First-principles data

With DFT (PBEsol), we obtain for a (001)-oriented zinc metal surface in #225 (5.8 Å slab) (remark: doubtful) a mean distance to the nearest neighbour of 2.703 Å, a distance between the film's outermost nuclei of 3.865 Å and a shortest distance between two atoms of 2.703 Å.

With DFT (PBEsol), we obtain for ordered CoGe0.25Si0.75 in #6 a mean distance from Co to its 10 nearest neighbours of 2.496 Å.

Calculations on a (010)-oriented Cl4MnNa2 surface in #55 (17.6 Å slab) with BLYP yield a largest spin moment on one atom of 4.474 μB.

Calculations on a two-dimensional crystal of AsO4Sb in #11 (2-layer-thick film) with r²SCAN+D3(BJ) yield an electron affinity of 2.78 eV.

With PET-OMat-S (machine-learned potential), we obtain for Lu2FeNi3B4C2 in C222 a formation energy of -0.51 eV per atom.

With LAK, we obtain for a (010)-oriented AlAsGa2Sb2 surface in #44 (8.5 Å slab) (remark: doubtful: it includes the strain energy of another functional's geometry) a surface energy of 0.59 J/m².

Calculations on a neutral missing N atom (V_N) in zinc-blende gallium mononitride in #216 (32 atoms per supercell) with DFT (PBE) yield a mean outward shift of the defect site's first shell of neighbours of -0.037 Å and a largest shift of a host atom of 0.037 Å.

Calculations on CGeO6Si in #3 with DFT (PBE) yield a volume of 12.5 Å³ per atom.

Calculations on Cs4GeI12Sn in #166 with DFT (r2SCAN) yield a density of 4.595 g/cm³, a mean distance to the nearest neighbour of 3.119 Å, a lattice constant a of 8.319 Å, a lattice constant c of 40.63 Å and a mean distance from I to its nearest neighbour of 2.828 Å.

Calculations on the (110) surface of W2Cr5 in C2/m (12.0 Å film) with DFT (PBEsol) (remark: doubtful) yield a work function of 4.51 eV.

With DFT (PBE), we obtain for the (110) surface of NbCoPb in F-43m (6.3 Å film) (remark: doubtful: it includes the strain energy of another functional's geometry) a surface energy of 1.67 J/m².

Calculations on a two-dimensional crystal of ordered GaTe0.5Se0.5 in #164 (3-layer-thick film) with PBE+D3(BJ) (remark: doubtful) yield an ionization energy of 4.88 eV.

With DFT (PBE), we obtain for Ti2SeS in Imm2 a lattice constant a of 3.346 Å, a lattice constant b of 6.626 Å and a lattice constant c of 5.799 Å.

Calculations on a neutral Ag-on-Cd antisite (Ag_Cd) in Ag3Cd in #194 (24-atom simulation cell, Ag-rich chemical potentials) with DFT (r2SCAN) yield a formation energy of -0.02 eV.

With HSEsol, we obtain for a two-dimensional crystal of ordered W0.5Mo0.5Te2 in #8 (2-layer-thick film) (remark: doubtful) an electron affinity of 3.76 eV.

With DFT (PBEsol), we obtain for AsCa4OSb in #107 (remark: without LO-TO splitting) a highest zone-center phonon of 378 cm⁻¹.

With DFT (PBEsol), we obtain for a (001)-oriented nickel surface (5.2 Å slab) a density of states within about 0.2 eV of the Fermi level of 1.618 states/eV per atom, a spin polarisation near the Fermi level of -78.90 % and a largest spin moment on one atom of 0.779 μB.

Calculations on a (110)-oriented BrCs3I2 surface in #123 (12.5 Å slab) with DFT (LDA) yield an ionization energy of 5.26 eV.

With DFT (PBEsol), we obtain for the (11-20) surface of TiNb4AlC2 in P-6m2 (7.7 Å film) a mean distance to the nearest neighbour of 2.277 Å, a distance between the film's outermost nuclei of 6.093 Å and a shortest distance between two atoms of 2.064 Å.

Calculations on GeSb2Se4 in #160 with rev-vdW-DF2 (remark: doubtful: the gap is so narrow that the bands may be inverted) yield a hole mass (harmonic mean over directions) of 0.174 m_e.

With r²SCAN+D3(BJ), we obtain for As substituting for Te (site 1 of 4) in InGa3Te4 in P3m1 (25% As) a calculated gap between filled and empty levels of 0.000 eV.

With RPBE, we obtain for monoclinic cobalt monogermanide a density of states within about 0.2 eV of the Fermi level of 0.580 states/eV per atom.

Calculations on a two-dimensional crystal of cadmium dichloride in #166 (3-layer-thick film) with PBE+D3(BJ) yield a cleavage energy of 0.20 J/m².

Calculations on Te-site Br (Br_Te) in rock-salt stannous telluride (substituted fraction x = 1/16) with revTPSS (remark: doubtful: it includes the strain energy of another functional's geometry) yield a substitution energy of 0.17 eV.